Simulation summary

Calculations on a (011)-oriented monoclinic AcSiSe$_3$ surface (P2$_1$/c) with r2SCAN+D4 yield a surface energy of 0.51 J/m².
With r2SCAN+rVV10, we obtain for a (107)-oriented tetragonal GaSnBi surface (I4mm) (remark: perhaps lowered by a distortion) a surface energy of 0.49 J/m².
With r2SCAN+rVV10, we obtain for the (131) surface of Tb3Sb2Te (C2/c) a surface energy of 0.70 J/m².
Calculations on a (10$\bar{1}$1)-oriented C40 chromium disilicide surface (spin-paired calculation) with DFT-r2SCAN (remark: may be polar) yield a surface energy of 2.34 J/m².